Within r2SCAN+rVV10 with HSE06 band edges, barium replacing cesium (Ba_{Cs}) in CsHoCdTe3 (space group Cmcm, No. 63) (remark: 4f levels left out) is found to have a charge-state transition level (+/-) referenced to the VBM of 1.90 eV and a charge-state transition level (+/-) under the CBM of 0.30 eV.
An oxygen vacancy (V_{O}) in Sr3SiO (space group Pnma, No. 62) was studied in DD-RSH-CAM (remark: further charges may be stable), where its charge-state transition level (+/0) referenced to the VBM equals 0.42 eV and its charge-state transition level (+/0) under the CBM equals 0.23 eV.